First-principles data

formula & symmetry & theory & modulus of rigidity [GPa] & E [GPa] \\
\hline
BaTa$_{16}$Re$_{6}$As$_{4}$ & P4/mmm & r2SCAN+rVV10 & 85 & 217 \\
ThP$_{2}$ & Pnma & r2SCAN & 58 & 147 \\
Ti$_{10}$O$_{19}$ & P$\bar{1}$ & r2SCAN & 100 & 259 \\
Hf$_{2}$GeTe$_{2}$ & R$\bar{3}$m & r2SCAN & 22 & 55 \\
TlLaO$_{3}$ & P6$_{3}$cm & r2SCAN & 41 & 111 \\
K$_{4}$NaInS$_{4}$ & I222 & r2SCAN+rVV10 & 10 & 25 \\
CsHf$_{3}$N$_{4}$ & P$\bar{6}$m2 & r2SCAN & 90 & 227 \\
NiCr$_{2}$O$_{4}$ & Imma & r2SCAN+U & 63 & 171 \\